DFT results

Crystal	Symmetry	System	Method	Result
AlCr4Se8	F-43m	(100) surface, ending in 2 Se over Cr2Se2	r2SCAN	outer atoms move out from slab middle (Se) 0.07 Å
cubic Hf3N4 (110) surface	-	terminated by half a plane of Hf, with HfN beneath	r2SCAN	outer atoms move out from slab middle (Hf) -0.25 Å
tetragonal In6PtSr (001) surface	#123	terminated by half a plane of Sr, with In beneath	r2SCAN	outer atoms move out from slab middle (Sr) -0.59 Å
LaInTeO6	P312	(0001) surface, ending in half a plane of La over 3 O	r2SCAN	outer atoms move out from slab middle (La) -0.62 Å